Y4HfN5 (R-3m)
functional: r2SCAN
density ρ: 7.20 g/cc
energy above the convex hull of competing phases: 42 meV atom⁻¹
cohesion energy: 6.62 eV/atom
density of states at the Fermi level: 0.12 per eV per atom

GaInO<sub>2</sub> (No. 166)
functional: r2SCAN
density ρ: 7.12 g/cc
energy above the convex hull of competing phases: 49 meV atom⁻¹
cohesion energy: 4.37 eV/atom
density of states at the Fermi level: 0.02 per eV per atom

Ca8MgCd3As4Te6 (Pm)
functional: r2SCAN+rVV10
density ρ: 4.70 g/cc
energy above the convex hull of competing phases: 2 meV atom⁻¹
cohesion energy: 3.74 eV/atom

Ho3As5O12 (R3)
functional: HSE06
density ρ: 6.04 g/cc
energy above the convex hull of competing phases: 39 meV atom⁻¹

SnSc<sub>2</sub>O<sub>2</sub> (No. 139)
functional: r2SCAN
density ρ: 4.68 g/cc
energy above the convex hull of competing phases: 82 meV atom⁻¹
cohesion energy: 6.08 eV/atom
density of states at the Fermi level: 0.17 per eV per atom

NaYZn(SO4)3 (R3c)
functional: r2SCAN
density ρ: 3.00 g/cc
energy above the convex hull of competing phases: 33 meV atom⁻¹
cohesion energy: 4.74 eV/atom

CuInTe2 (I-42d)
functional: r2SCAN+rVV10
density ρ: 6.04 g/cc
energy above the convex hull of competing phases: -27 meV atom⁻¹
cohesion energy: 3.28 eV/atom
measured: density = 6.1 g/cm³ (chalcopyrite), cohesive energy = 2.78 eV per atom (heat of atomization)

L12 AlFe<sub>3</sub> (No. 221)
functional: r2SCAN
density ρ: 6.68 g/cc
energy above the convex hull of competing phases: 12 meV atom⁻¹
cohesion energy: 4.57 eV/atom
density of states at the Fermi level: 0.38 per eV per atom
measured: AlFe3 (Fm-3m): density = 6.7 g/cm³

Hg3Cd8RuTe8Se4 (Cm)
functional: r2SCAN+rVV10
density ρ: 6.32 g/cc
energy above the convex hull of competing phases: 150 meV atom⁻¹
cohesion energy: 2.42 eV/atom

UO<sub>2</sub>Cl<sub>2</sub> (No. 62)
functional: r2SCAN+rVV10
density ρ: 5.47 g/cc
energy above the convex hull of competing phases: -82 meV atom⁻¹
cohesion energy: 5.51 eV/atom
measured: density = 5.28 g/cm³

TcCuO<sub>4</sub> (No. 12)
functional: r2SCAN
density ρ: 4.67 g/cc
energy above the convex hull of competing phases: 24 meV atom⁻¹
cohesion energy: 4.85 eV/atom

CoPt2Al2 (I4/mmm)
functional: r2SCAN
density ρ: 12.46 g/cc
energy above the convex hull of competing phases: 167 meV atom⁻¹
cohesion energy: 5.37 eV/atom
density of states at the Fermi level: 0.32 per eV per atom

PbMgAl2Mo3O11 (P63mc)
functional: r2SCAN
density ρ: 6.28 g/cc
energy above the convex hull of competing phases: 17 meV atom⁻¹
cohesion energy: 5.79 eV/atom

Al<sub>3</sub>Ag<sub>5</sub>F<sub>14</sub> (No. 128)
functional: r2SCAN+D4
density ρ: 5.40 g/cc
energy above the convex hull of competing phases: 6 meV atom⁻¹

NbZrSi (No. 139)
functional: r2SCAN
density ρ: 6.48 g/cc
cohesion energy: 6.40 eV/atom
density of states at the Fermi level: 0.452 per eV per atom

AuPdSi (No. 189)
functional: r2SCAN+rVV10
density ρ: 12.07 g/cc
energy above the convex hull of competing phases: 96 meV atom⁻¹
cohesion energy: 4.61 eV/atom
density of states at the Fermi level: 0.34 per eV per atom

Sr2MgTeO6 (C2/m)
functional: r2SCAN
density ρ: 5.65 g/cc
energy above the convex hull of competing phases: -64 meV atom⁻¹
cohesion energy: 5.01 eV/atom

Bi<sub>3</sub>Y<sub>4</sub>CsTe<sub>2</sub> (No. 166)
functional: r2SCAN+rVV10
density ρ: 6.66 g/cc
energy above the convex hull of competing phases: 6 meV atom⁻¹
cohesion energy: 4.43 eV/atom
density of states at the Fermi level: 0.08 per eV per atom

NbAlSrBaO<sub>6</sub> (No. 216)
functional: r2SCAN
density ρ: 5.97 g/cc
energy above the convex hull of competing phases: 15 meV atom⁻¹
cohesion energy: 6.34 eV/atom

Na3VO4 (Pnma)
functional: r2SCAN
density ρ: 2.67 g/cc
energy above the convex hull of competing phases: 28 meV atom⁻¹
cohesion energy: 4.72 eV/atom
measured: Na3VO4 (cubic): density = 2.722 g/cm³

Bi<sub>2</sub>YO<sub>6</sub> (No. 139)
functional: r2SCAN+rVV10
density ρ: 8.73 g/cc
energy above the convex hull of competing phases: 133 meV atom⁻¹
cohesion energy: 4.73 eV/atom
density of states at the Fermi level: 0.25 per eV per atom

CsCl-type PtSc
functional: r2SCAN
density ρ: 11.25 g/cc
cohesion energy: 6.16 eV/atom
density of states at the Fermi level: 0.543 per eV per atom

Os<sub>2</sub>Mo<sub>2</sub>N (No. 194)
functional: r2SCAN
density ρ: 15.28 g/cc
energy above the convex hull of competing phases: -28 meV atom⁻¹
cohesion energy: 6.73 eV/atom
density of states at the Fermi level: 0.49 per eV per atom

In7GaAl8As16 (P-4)
functional: r2SCAN
density ρ: 4.73 g/cc

Nb<sub>4</sub>Sc<sub>4</sub>Ba<sub>7</sub>RbO<sub>24</sub> (No. 215)
functional: r2SCAN
density ρ: 5.88 g/cc
energy above the convex hull of competing phases: 23 meV atom⁻¹
cohesion energy: 6.42 eV/atom

Ge<sub>31</sub>TcTe<sub>8</sub>Se<sub>24</sub> (No. 160)
functional: r2SCAN+rVV10
density ρ: 5.65 g/cc
cohesion energy: 3.50 eV/atom

FeCo<sub>2</sub>Si (No. 216)
functional: r2SCAN
density ρ: 7.71 g/cc
energy above the convex hull of competing phases: 226 meV atom⁻¹
cohesion energy: 4.89 eV/atom
density of states at the Fermi level: 0.61 per eV per atom

Be<sub>2</sub>La<sub>2</sub>O<sub>5</sub> (No. 15)
functional: r2SCAN
density ρ: 6.06 g/cc
energy above the convex hull of competing phases: 11 meV atom⁻¹
cohesion energy: 6.64 eV/atom
measured: density = 6.061 g/cm³ (monoclinic, single crystal)

Pb2TiO4 (P42/mbc)
functional: r2SCAN
density ρ: 7.68 g/cc
energy above the convex hull of competing phases: 20 meV atom⁻¹
cohesion energy: 5.25 eV/atom

NbMg<sub>8</sub>Sb<sub>3</sub>N<sub>12</sub> (No. 3)
functional: r2SCAN
density ρ: 5.33 g/cc
energy above the convex hull of competing phases: 26 meV atom⁻¹
cohesion energy: 4.23 eV/atom

Na<sub>2</sub>SiAs<sub>2</sub> (No. 72)
functional: r2SCAN+rVV10
density ρ: 3.17 g/cc
energy above the convex hull of competing phases: -21 meV atom⁻¹
cohesion energy: 3.11 eV/atom

Cr<sub>3</sub>Ti<sub>3</sub>O (No. 227)
functional: PBEsol
density ρ: 6.15 g/cc
energy above the convex hull of competing phases: 4 meV atom⁻¹
density of states at the Fermi level: 0.76 per eV per atom